[ωB97M-V without VV10//ωB97X-D3(BJ)] gaseous Mg(SiMe3)Cl, name: chloro(trimethylsilyl)magnesium (remark: not checked against measurements): α_iso (static, electronic) = 17.2 Å³
[ωB97M-V without VV10//ωB97X-D3(BJ)] gaseous CoCp(NCMe), name: (acetonitrile)(cyclopentadienyl)cobalt (remark: not checked against measurements; a ground state's spin is unsure): α_iso (static, electronic) = 16.7 Å³